* HBr-mediated Ge–O cleavage of Ge(OH)₃-OSiH₃ in water (cluster model for the oxide of SiGe), 3 further explicit waters, etchant at 1 mol/L, its parts already together, associative path: PBE0-D3(BJ)/SMD//B3LYP-D4 (remark: this method missed its lab check; in ωB97M-V/SMD it lies below a neighboring minimum, so is no barrier from that side) G(TS1) − ΣG(isolated reactants) at 25 °C (Ge–Br bond formation and 2 H transfers) 39.0 kJ mol⁻¹
* aqueous cleavage of the Si-Br bond of Si(SiH3)3-Br (a cluster model of silicon after a halogen's etch) by HO2⁻ (keeping its O-O bond), 3 further explicit waters, etchant at 1 mol/L, associative path: ωB97M-V/SMD//B3LYP-D4 (remark: this method missed its lab check; no saddle was found, so a constrained structure stands in for it; in ωB97M-V/SMD it lies below a neighboring minimum, so is no barrier from that side) first transition-state free energy referenced to the reactants at infinite separation (silicon–oxygen bond formation, 25 °C) 22.0 kJ mol⁻¹
* oxidative attack of H₂O₂ on the Ge–Si bond of the Ge(OH)₂F–SiH₃ cluster model of SiGe in water, 3 further explicit waters, etchant at 1 mol/L, multistep oxidation: LC-ωPBE-D3(BJ)/SMD//B3LYP-D4 (remark: this method missed its lab check; no saddle was found, so a constrained structure stands in for it) first transition-state free energy referenced to the reactants at infinite separation (silicon–oxygen bond formation, 25 °C) 34.1 kJ mol⁻¹
* Ge–Ge bond oxidation in GeH(OH)₂-GeH₃ (a germanium cluster model) by H₂O₂ in aqueous solution, 3 further explicit waters, etchant at 1 mol/L, multistep oxidation: r²SCAN-D4/SMD//B3LYP-D4 (remark: this method missed its lab check; in ωB97M-V/SMD it lies below a neighboring minimum, so is no barrier from that side) G(TS1) − ΣG(isolated reactants) at 25 °C (Ge–O bond formation and 2 H transfers) 61.7 kJ mol⁻¹
* the aqueous cleavage of the Si-H bond of Si(OSiH3)(SiH3)2-H (a cluster model of silicon's native oxide) by F⁻, 3 further explicit waters, etchant at 1 mol/L, associative path: LC-ωPBE-D3(BJ)/SMD//B3LYP-D4 (remark: this method missed its lab check; no saddle was found, so a constrained structure stands in for it) first transition-state free energy referenced to the reactants at infinite separation (silicon–fluorine bond formation, 25 °C) 50.9 kJ mol⁻¹
* Si–O bond scission by F⁻(aq) in the SiF₃–OB(OH)₂ cluster model of borosilicate glass, 3 further explicit waters, etchant at 1 mol/L, associative path: ωB97M-V/C-PCM//B3LYP-D4 (remark: this method missed its lab check; no saddle was found, so a constrained structure stands in for it) first transition-state free energy referenced to the reactants at infinite separation (silicon–fluorine bond formation, 25 °C) 19.3 kJ mol⁻¹
* aqueous oxidation of the Si-H bond of SiH-H on an edge of a ten-atom cage cut from silicon and capped with H, as on a (100) face (a cluster model of silicon) by peracetic acid, 3 further explicit waters, etchant at 1 mol/L, multistep oxidation: ωB97M-V/SMD//B3LYP-D4 (remark: this method missed its lab check; in ωB97M-V/SMD it lies below a neighboring minimum, so is no barrier from that side) G(TS1) − ΣG(isolated reactants) at 25 °C (Si–O bond formation and 2 H transfers) 89.4 kJ mol⁻¹
* the aqueous cleavage of the Ge-H bond of GeH(GeH3)2-H (a cluster model of germanium) by OH⁻, 1 further explicit water, etchant at 1 mol/L, direct path with no adduct: ωB97M-V/SMD//B3LYP-D4 (remark: this method missed its lab check; no saddle was found, so a constrained structure stands in for it; with so few waters the separated reactants lie too high, so the etchant seems too reactive) ΔG(TS1) vs. separated reactants (Ge-O forms, Ge-H breaks, 25 °C) 98.2 kJ mol⁻¹
* oxidation reaction between aqueous ethaneperoxoic acid and the germanium-silicon bond of Ge(OSiH₃)₃-SiH₃ (cluster representation of SiGe with its native oxide on top), 3 further explicit waters, etchant at 1 mol/L, multistep oxidation: PBE0-D3(BJ)/SMD//B3LYP-D4 (remark: this method missed its lab check; no saddle was found, so a constrained structure stands in for it) first transition-state free energy referenced to the reactants at infinite separation (silicon–oxygen bond formation, 25 °C) 36.4 kJ mol⁻¹
* aqueous-phase Si–O bond scission by H₃PO₄ + H₃O⁺ in the SiO₂ model cluster Si(OSiH₃)F₂-OSiH₃, 3 further explicit waters, etchant at 1 mol/L, its parts already together, associative path: PBE0-D3(BJ)/SMD//B3LYP-D4 (remark: this method missed its lab check; in ωB97M-V/SMD it lies below a neighboring minimum, so is no barrier from that side) first transition-state free energy referenced to the reactants at infinite separation (silicon–oxygen bond formation, 25 °C) 58.3 kJ mol⁻¹, Gibbs energy ΔG of transition state 2 (transfer of hydrogen) relative to the infinitely separated reactants at 25 °C 43.3 kJ mol⁻¹
* the aqueous oxidation of the Si-H bond of Si(OSiH3)(SiH3)2-H (a cluster model of silicon's native oxide) by H2O2, 3 further explicit waters, etchant at 1 mol/L, multistep oxidation: LC-ωPBE-D3(BJ)/SMD//B3LYP-D4 (remark: this method missed its lab check; in ωB97M-V/SMD it lies below a neighboring minimum, so is no barrier from that side) G(TS1) − ΣG(isolated reactants) at 25 °C (Si–O bond formation and 2 H transfers) 73.0 kJ mol⁻¹
* F⁻-induced Si-O bond rupture with NH₄⁺ present in the Si(OSiH₃)F₂-OSiH₃ cluster model of SiO₂ in aqueous media, 3 further explicit waters, etchant at 1 mol/L, its parts already together, associative path: r²SCAN-D4/SMD//B3LYP-D4 (remark: this method missed its lab check; in ωB97M-V/SMD it lies below a neighboring minimum, so is no barrier from that side) first transition-state free energy referenced to the reactants at infinite separation (silicon–fluorine bond formation, 25 °C) 12.3 kJ mol⁻¹, ΔG‡ of TS4 (Si–O bond scission) measured from the separated reactants at 25 °C 26.2 kJ mol⁻¹
* aqueous SiF₃-OSi(OH)₃ + OH⁻ reaction (Si–O cleavage, SiO₂ cluster model), 3 further explicit waters, etchant at 1 mol/L, associative path: DLPNO-CCSD(T)/CBS//B3LYP-D4 plus ωB97M-V/SMD solvation (remark: this method missed its lab check; the vibrations don't confirm a saddle) G(TS1) − G(separated reactants) for Si–O bond formation with H transfer at 25 °C -13.6 kJ mol⁻¹
* aqueous-phase hydrolysis of the Si-Ge linkage by water in the SiH(GeH₃)(SiH₃)-GeH₃ cluster representing SiGe, 3 further explicit waters, in pure water, associative path: ωB97M-V/SMD//B3LYP-D4 (remark: this method missed its lab check; in ωB97M-V/SMD it lies below a neighboring minimum, so is no barrier from that side) G(TS1) − ΣG(isolated reactants) at 25 °C (Si–O bond formation and 2 H transfers) 114.5 kJ mol⁻¹
* Si-N bond breaking by aqueous N(CH₃)₄⁺/OH⁻ etchant in the Si nitride model cluster SiF₃-N(SiH₃)₂, 3 further explicit waters, etchant at 1 mol/L, its parts already together, associative path: PBE0-D3(BJ)/SMD//B3LYP-D4 (remark: this method missed its lab check; no saddle was found, so a constrained structure stands in for it) G(TS1) − G(separated reactants) for Si–O bond formation with H transfer at 25 °C 30.9 kJ mol⁻¹
* acid hydrolysis of the Ge–O bond in Ge(OH)₃-OSi(OH)₃ (a cluster model of SiGe oxide) with aqueous H₃O⁺, 3 further explicit waters, etchant at 1 mol/L, associative path: LC-ωPBE-D3(BJ)/SMD//B3LYP-D4 (remark: this method missed its lab check; in ωB97M-V/SMD it lies below a neighboring minimum, so is no barrier from that side; probably too high, as the hydronium must stay beside the bond) first transition-state free energy referenced to the reactants at infinite separation (germanium–oxygen bond formation, 25 °C) 49.2 kJ mol⁻¹, Gibbs energy ΔG of transition state 2 (transfer of hydrogen) relative to the infinitely separated reactants at 25 °C 66.8 kJ mol⁻¹, TS3 free energy vs. free reactants (H transfer with Ge-O bond rupture, 25 °C) 70.1 kJ mol⁻¹